First-principles data

With r2SCAN meta-GGA, we obtain for PtSnSe (Pca21) a formation enthalpy of -0.64 eV per atom.